compound, functional, remark, "ρ (Kubo-Greenwood, 300 K) [μΩ·cm]"
Ta₈₀P₂₀ glass, DFT-r2SCAN, a learned potential made the glass, 191
W₃₃Ni₂₅P₂₅B₁₇ glass, DFT-r2SCAN, a learned potential made the glass, 225
amorphous Ta38Ti37Ni25, DFT-r2SCAN, a learned potential made the glass, 165
Zr₆₄Si₃₆ glass, DFT-r2SCAN, a learned potential made the glass, 214
amorphous W51Y20P17Al12, DFT-r2SCAN, a learned potential made the glass; the alloy has partly unmixed, 236
Ni₅₇Zn₄₃ glass, DFT-r2SCAN, a learned potential made the glass; some cells are partly ordered, 76.0
Ta₇₆Ti₂₄ glass, DFT-r2SCAN, a learned potential made the glass; some cells are partly ordered, 147
W₅₀B₄₀N₁₀ glass, DFT-r2SCAN, a learned potential made the glass, 197